Simulation summary

compound & symmetry & case & method & remark & result \\
\hline
arsenopyrite AsFeS & - & substitutional Sn on the As site ($\mathrm{Sn_{As}}$), 1-in-12 replacement & PBEsol & - & a-axis length 5.690 Å; cell parameter along the b axis 5.614 Å; unit cell dimension c 5.707 Å; average bond length at the dopant site (4 nearest neighbors) 2.490 Å; lattice volume change on a per-atom basis 1.488 % \\
Cu$_{2}$La(11$\bar{2}$0) & P6/mmm, hexagonal & 6.4-Å-thick slab & PBEsol & - & density of states N(E) averaged over approximately E$_{F}$ ± 0.2 eV 0.913 states/eV per atom \\
CoSi$_{2}$(11$\bar{2}$0) & P$\bar{3}$m1, trigonal & 4.2-Å-thick slab & PBE & - & nearest-neighbor distance averaged over all atoms 2.276 Å; vertical distance between the film's topmost and bottommost nuclei 2.631 Å; shortest interatomic contact 2.256 Å \\
Al$_{2}$O$_{7}$Si$_{2}$(001) & C2/c, monoclinic & 8.8-Å-thick slab & PBE & - & E$_{vac}$ − E$_{VBM}$ 6.91 eV \\
Ga2SeS & P63mc & sheet, 2 layers & r2SCAN+D3(BJ) & doubtful & electron affinity 4.13 eV \\
HfPtSi2 & Pmn21 & - & PBE & doubtful: it includes the strain energy of another functional's geometry & formation energy -0.61 eV atom⁻¹ \\
O$_{4}$SiSn(100) & P2$_{1}$, monoclinic & 9.3-Å-thick slab & PBE+D3(BJ) & - & E$_{vac}$ − E$_{VBM}$ 8.09 eV \\
A15 AlMo$_{3}$ & Pm$\bar{3}$n, cubic & - & revPBE & - & density of states N(E) averaged over approximately E$_{F}$ ± 0.4 eV 0.446 states/eV per atom \\